Calculated properties

vdW-DF3-opt1 predicts that MgZn2N2 (P-3m1) (biaxial ε∥ = -1%, (0001) plane) has a calculated direct band gap of 0.277 eV.

GW (G0W0 from r2SCAN) predicts that SnCd2Zn3Te6 (P3m1) has a calculated direct band gap of 1.646 eV.

TM predicts that ScAlN2 (Pmc21) (-0.75% uniaxial strain along [010]) has a calculated direct band gap of 2.578 eV.

DD-r2SCANH gives Mg2CuAlSe4 (I-42m) (+3% (100) biaxial strain, out-of-plane dimension fixed) a calculated direct band gap of 3.017 eV.

HSE06 gives KZnP (P63/mmc) a calculated direct band gap of 1.706 eV.

r2SCAN-L gives GaAl5P6 (P-4m2) (at 2 GPa) a calculated direct band gap of 1.807 eV.

GW (G0W0 from r2SCAN) gives ZrSn3S6Se2 (R-3m) a calculated direct band gap of 1.552 eV.

HSE06 gives CsYSe2 (R-3m) a calculated direct band gap of 3.460 eV.

GW (G0W0 from r2SCAN) predicts that InGa2BN4 (R3m) has a calculated direct band gap of 2.047 eV.

TPSS gives NaSr2RbCl6 (R3) a calculated direct band gap of 5.761 eV.

LDA gives Mg4SeTe3 (P-4m2) a calculated direct band gap of 2.009 eV.

GW (G0W0 from r2SCAN) gives AlBiO3 (C2/m) (+2% (001) biaxial strain, out-of-plane dimension fixed) a calculated direct band gap of 4.791 eV.

B3PW91 predicts that wurtzite CdSe (P63mc) (biaxial ε∥ = +0.8%, (11-20) plane) has a calculated direct band gap of 1.592 eV. In experiments on unstrained CdSe (P63mc), the band gap is 1.74 eV (300 K).

r2SCAN+D3(BJ) predicts that InGa3SbAs3 (Amm2) has a calculated direct band gap of 0.378 eV.

HSE03+SOC gives Rb4SSe (P4/mmm) (biaxial ε∥ = -1%, (001) plane) a calculated direct band gap of 2.521 eV, an E_strained − E_unstrained of 0.816 meV per atom and an average in-plane stress (σxx + σyy)/2 (tensile > 0) of -0.318 GPa.

LDA predicts that Cs4AgI3 (Cmmm) (under 4 GPa pressure) has a calculated direct band gap of 1.573 eV.